Ti₄Mo₅ (Fmmm, no. 69)
functional: SCAN+rVV10
remark: doubtful: it includes the strain energy of another functional's geometry
formation energy: -0.10 eV per atom

AgCr₄MnSe₈ (I4̄m2, no. 119), antimony substituting for selenium (next to 3 Cr and 1 Mn), 1 in 16
functional: HSE06
remark: doubtful: it includes the strain energy of another functional's geometry
ΔE_sub: 2.16 eV

Sc₃Pd₂Al₃Si (P6̄2m, no. 189), (101̄0) surface plane, 12.2 Å film
functional: GGA-PBEsol
work function φ: 3.60 eV

In₂Al₄As₃Sb₃ (P3m1, no. 156)
functional: HSE06
calculated largest spacing between adjacent energy levels near the Fermi level: 0.420 eV
calculated energy gap between occupied and unoccupied states: 0.420 eV